## α-alumina [R3̄c], Y–C defect pair (Y(Al)–C(O)), charge 0, spin 1, about C1 symmetry, nucleus: Al with 5 O at 1.86 to 1.99 Å and 1 C at 1.96 Å, 1.96 Å from the atom with the most spin
r2SCAN on HSE06 geometries results
²⁷Al CQ: -8.76 MHz
net unpaired spin inside the atomic Voronoi polyhedron: 0.041 electrons

## a-GaZnO (Ga:Zn = 1:2), O atom (bonded to 1 Ga and 2 Zn; 3.42 Å from the defect) at an O vacancy holding one H (charge -1; as H on metal; the missing O was bonded to 3 Ga; nearest metals Ga at 1.5 Å, Ga at 1.9 Å, Ga at 2.0 Å, Zn at 2.5 Å and Zn at 3.4 Å)
LAK on r2SCAN geometries results
remark: such values missed their lab check; a learned potential made the glass; it may ionize in a larger cell; metals trap two of the electrons, and in HSE06 such forms are almost never as stable as charge +1
¹⁷O QCC (C_Q): 5.00 MHz

## B1 magnesium oxide, Sc–Li defect pair (Sc(Mg)–Li(Mg)), charge +1, spin 1/2, about Cs symmetry, nucleus: Sc with 6 O at 2.06 to 2.13 Å, part of the defect, 3.6 Å from the atom with the most spin
HSE06 hybrid DFT results
remark: HSE06, which gave the structure, may spread the hole too far
net unpaired spin inside the atomic Voronoi polyhedron: -0.001 electrons
atomic d spin population ρd (PAW sphere): -0.001 electrons

## H_ad–Cr_Mo complex, free-standing 2H-phase MoSe₂ single layer
dielectric-dependent range-separated hybrid r2SCAN results
lowest-energy charge state for a mid-gap Fermi level: 0.00 e
maximum stable defect charge q_max: 1 e
most negative thermodynamically stable charge: -1 e

## H₃O⁺-assisted cleavage of the Zr–N bond in ZrF₃-NH₂ (a model cluster for the oxidized zirconium nitride surface) by HF in water, 3 extra explicit H2O, [preassociated etchant] = 1 M, via initial coordination of the entering group to the metal
LC-ωPBE-D3(BJ)/SMD//B3LYP-D4 results
remark: this method missed its lab check; the change with temperature is unreliable; the metal has fewer neighbors than in many solids, so may react far more easily than its film; the metal may hold too few waters; ωB97M-V's barriers on metals are below measured ones
decadic logarithm of the Eyring–Polanyi rate per bond in s⁻¹ at 80 °C with the pre-formed etchant complex at 1 mol dm⁻³: 4.4

## the gas-phase oxidative addition RhCl(CO) + Cl2 → RhCl3(CO)
r2SCAN-D4 on a saddle from the learned potential OrbMol-v2 results
remark: not checked against measurements; DFT didn't confirm this saddle
relative electronic energy of the TS, triplet path, referenced to infinitely separated reactants: -8.5 kJ mol⁻¹

## amorphous HfO2 on amorphous In2O3, O atom (bonded to 2 In at 2.11 to 2.16 Å and 2 Hf at 2.20 to 2.25 Å; 2.4 Å from the defect's centre; 0.2 Å into the amorphous In2O3 from the interface) at an O vacancy (charge 0; 1.3 Å into the amorphous In2O3 from the interface) in a stack
HSE06 ΔSCF results
remark: atoms' shifts narrowly missed their lab check; one small model of the interface
O 1s binding energy shift with respect to the same atom without the defect: 0.19 eV

## one Be interstitial in porous carbon-doped oxide (SiCOH) with a methyl-to-Si ratio of 2/3, q = +1, midgap Fermi level, mean over the most stable site in each supercell
r2SCAN meta-GGA results
remark: not checked against measurements; the glass is a bond-switching model
solution energy relative to bulk Be: 2.00 eV
solution energy with a gas-phase Be atom as reference: -1.79 eV

## amorphous indium gallium oxide (3:1 In:Ga) with one O replaced by Cl, on a fourfold-coordinated O site with Ga (1.89, 1.98 Å) and In (2.15, 2.45 Å) neighbors in the defect-free host
HSE06 hybrid DFT results
remark: a learned potential made the glass; not checked against measurements; one site in one model; includes a lasting rearrangement of the glass
Fermi level, counted upwards from the conduction band minimum, at which the ion takes two electrons and parts into a neutral O vacancy and a distant ion (charge +1): 1.11 eV

## 4H-SiC [P63mc], C on Si's site next to a vacancy of Si, on the hexagonal site of Si and the quasi-cubic site of Si, net spin 2 μB at charge 0 and 3 μB at charge -1, in a metastable form at charge 0
HISS results
remark: may be a broken-symmetry spin state; the spin is unsure
generalized coordinate change ΔQ, charge states 0/-1: 0.68 amu^½ Å
peak atomic displacement for the 0/-1 charge-state pair: 0.08 Å

## pristine (1̄11) facet of m-ZrO₂, C atom (in C2H5; bonded to 3 H and C) of the adsorbed product of the step ZnEt* → Zn* + Et* (earlier: ZnEt2 dissociates at its bond to Et), surface concentration Γ = 0.75 nm⁻²
HSE06 ΔSCF on r2SCAN+rVV10 geometries results
remark: its lab check passed, but had no case like this; the product may have lower forms
C 1s core ionization energy (relative to the vacuum level of the surface with no adsorbate, calibrated using one experimental peak): 289.38 eV

## amorphous Ga-Zn oxide (Ga:Zn = 5:1), Ga atom (bonded to 4 O; 2.32 Å from the defect) at interstitial H (charge +1; as a hydroxyl; nearest metals Ga at 2.3 Å, Ga at 2.4 Å, Ga at 2.7 Å, Ga at 2.9 Å and Ga at 3.0 Å)
r2SCAN meta-GGA results
remark: such values missed their lab check; a learned potential made the glass
⁷¹Ga quadrupole coupling constant (C_Q): 18.6 MHz
asymmetry parameter of the nuclear quadrupole interaction: 0.71